Calculated properties

crystal, case, functional, remark, result
"dried a-SiO₂ with strained, exposed Si atoms and 1.4 free OH groups per nm²", "C atom (in CH3; bonded to 3 H, and to Si of the surface) of reacted AlMe2Cl (split into CH3AlCl (on O) and CH3 (on Si)), surface coverage 0.69 nm⁻²", PBEsol ΔSCF on r2SCAN+rVV10 geometries, "its lab check passed, but had no case like this; one small patch, and a learned potential made the glass; the surface is metastable, as it has a lower form; other products may be lower", "C 1s core-level binding energy (CLBE, from the surface's pre-adsorption vacuum level, aligned to one measured peak) 290.54 eV"
bare Mo(110) slab, "C atom (in C2H5; bonded to 3 H and C, and to Mo of the surface) of reacted GaEt3 (split into C4H10Ga (on Mo) and C2H5 (on Mo)), surface coverage 0.89 nm⁻²", r2SCAN ΔSCF on r2SCAN+rVV10 geometries, "its lab check passed, but had no case like this; other products may be lower", carbon 1s electron binding energy below the Fermi level after calibration against a single experimental peak 285.04 eV
OH/NH-terminated β-Si₃N₄(0001) with 6.0 OH nm⁻² and 6.0 NH nm⁻², "C atom (in C8H25HfN4; bonded to 3 H and N; C-N 1.44 Å; one of 6 alike) of reacted Hf(NMe2)4 (turned into C8H25HfN4 (with H from the slab, on O)), surface coverage 0.67 nm⁻²", r2SCAN ΔSCF on r2SCAN+rVV10 geometries, "its lab check passed, but had no case like this; the surface is metastable, as it has a lower form; other products may be lower", "C 1s core-level binding energy (CLBE, from the surface's pre-adsorption vacuum level, aligned to one measured peak) 290.69 eV"
pristine RuAl(110), "C atom (bonded to O and W, and to 2 Ru and Al of the surface; one of 3 alike) of intact adsorbed W(CO)6, surface coverage 1.00 nm⁻²", RPBE ΔSCF on r2SCAN+rVV10 geometries, "its lab check passed, but had no case like this; at best metastable, as a reacted form is lower", carbon 1s electron binding energy below the Fermi level after calibration against a single experimental peak 285.37 eV
bare Ru(0001), "C atom (in C4H9S; bonded to 2 H and 2 C; one of 2 alike) of reacted BuSH (split into C4H9S (on Ru) and H (on Ru)), coverage 0.99 per nm²", RPBE ΔSCF on r2SCAN+rVV10 geometries, "its lab check passed, but had no case like this; other products may be lower", carbon 1s electron binding energy below the Fermi level after calibration against a single experimental peak 284.50 eV
hydroxylated α-Al₂O₃(0001) termination with 15.3 μ-OH/nm², "C atom (in C3H8HfN; bonded to 2 H, N and C) of the adsorbed product of the step O-H* + (O)2Hf(NEtMe)2* → (O)3Hf(NEtMe)* + HNEtMe (earlier: Hf(NEtMe)4 binds at O-H and loses NEtMe as HNEtMe, then the grafted group loses NEtMe as HNEtMe to another O-H), surface coverage 0.73 nm⁻²", r2SCAN ΔSCF on r2SCAN+rVV10 geometries, "its lab check passed, but had no case like this; the product may have lower forms", "C 1s core-level binding energy (CLBE, from the surface's pre-adsorption vacuum level, aligned to one measured peak) 289.82 eV"
"hydroxylated monoclinic HfO2(-111), with 2.3 terminal OH and 2.3 bridging OH per nm²", "C atom (in C7H9Ru; bonded to H, 2 C and Ru; one of 4 alike) of the adsorbed product of the step O-H* + Ru(EtCp)(dmpd) → O-Ru(EtCp)* + Hdmpd (dmpd = 2,4-dimethylpentadienyl), coverage 0.76 per nm²", HSE06 ΔSCF on r2SCAN+rVV10 geometries, "its lab check passed, but had no case like this; the product may have lower forms", "C 1s core-level binding energy (CLBE, from the surface's pre-adsorption vacuum level, aligned to one measured peak) 290.01 eV"
"bare NiSi (010) substrate (Pnma axes, b < a, c)", "C atom (bonded to 3 H and O) of intact adsorbed SiMe3(OMe), surface coverage 0.89 nm⁻²", r2SCAN ΔSCF on r2SCAN+rVV10 geometries, "its lab check passed, but had no case like this; the thin slab distorts; the surface is metastable, as it has a lower form", carbon 1s electron binding energy below the Fermi level after calibration against a single experimental peak 286.89 eV
"InGaZnO₄ (amorphous, bare surface)", "C atom (bonded to O and W; one of 5 alike) of intact adsorbed W(CO)6, surface coverage 0.86 nm⁻²", PBEsol ΔSCF on r2SCAN+rVV10 geometries, "its lab check passed, but had no case like this; one small patch, and a learned potential made the glass; a bond of the surface opens; less sure, as electrons probably drifted into a level that the hole pulls down", "C 1s core-level binding energy (CLBE, from the surface's pre-adsorption vacuum level, aligned to one measured peak) 293.02 eV"
bare Cu(111) slab, "C atom (bonded to 2 H and 2 C; one of 2 alike) of intact adsorbed tricarbonyl(1,3-cyclohexadiene)ruthenium, surface coverage 1.14 nm⁻²", r2SCAN ΔSCF on r2SCAN+rVV10 geometries, "its lab check passed, but had no case like this; at best metastable, as a reacted form is lower; the hole is probably overscreened in this small cell; a charge-transfer final state, so the main line may lie higher", carbon 1s electron binding energy below the Fermi level after calibration against a single experimental peak 285.31 eV
clean Si(100)-p(2×2) surface with asymmetric dimers, "C atom (in C2H5O; bonded to 2 H, O and C) of reacted Si(OEt)4 (split into C6H15O3Si (on Si) and C2H5O (on Si)), surface coverage 0.85 nm⁻²", r2SCAN ΔSCF on r2SCAN+rVV10 geometries, "its lab check passed, but had no case like this; other products may be lower", "C 1s core-level binding energy (CLBE, from the surface's pre-adsorption vacuum level, aligned to one measured peak) 291.60 eV"
gaseous 1-isopropylcyclopentadiene (iPrCpH), "C atom (bonded to H and 2 C; C-C 1.35 to 1.46 Å; the higher in binding energy of 2 such), molecule in isolation", RPBE ΔSCF on r2SCAN+rVV10 geometries, -, C 1s photoelectron peak position on a vacuum-referenced binding-energy scale calibrated with one experimental line 289.97 eV; C 1s binding energy shift relative to C bonded to 4 H in gas-phase CH₄ -0.87 eV